## InGaAlAs3 (P3m1, no. 156), (11-20)-oriented surface, t_film = 4.2 Å
DFT-PBE results
ionization potential (IP): 5.34 eV

## lithium antimonide (P6_3/mmc, no. 194), (11-20)-oriented surface, t_film = 6.8 Å
DFT-PBE results
ionization potential (IP): 3.94 eV
expt.: Li3Sb (α, Na3As type, P63/mmc): ionisation energy 3.9 eV (photoemissive threshold)

## ZnAsS (Pnma, no. 62), (010)-oriented surface, t_film = 7.4 Å
DFT-r2SCAN results
ionization potential (IP): 4.98 eV

## Ge2TeSe (Pmc2_1, no. 26), sheet, 2-layer
rev-vdW-DF2 results
remark: doubtful: the cells may differ in a second way, such as a distortion that only some of them made, so their differences needn't come from the stated change
ionization potential (IP): 4.40 eV

## CrFeBr6 (R3), sheet, 2 layers
DFT (LDA) results
remark: not the ground state
ionization potential (IP): 6.29 eV

## tetragonal silver gallium sulfide, (110)-oriented surface, t_film = 10.2 Å
DFT-r2SCAN results
ionization potential (IP): 6.19 eV

## chalcopyrite BeSiAs2, (110)-oriented surface, t_film = 15.1 Å
WC results
ionization potential (IP): 5.16 eV

## Al5P3N2 (R3m, no. 160), (11-20)-oriented surface, t_film = 3.6 Å
DFT-r2SCAN results
ionization potential (IP): 5.79 eV

## MoAsF (R3m, no. 160), sheet, 2-layer
LAK results
remark: doubtful
ionization potential (IP): 5.94 eV

## CrBr2Cl, sheet
DFT-PBEsol results
ionization potential (IP): 6.17 eV

## Mg2SSe (P3m1), (11-20) surface, 12.5 Å film
DFT-PBE results
ionization potential (IP): 6.32 eV

## GeSiO4 (Cmmm, no. 65), (100)-oriented surface, t_film = 15.3 Å
HSEsol results
ionization potential (IP): 9.34 eV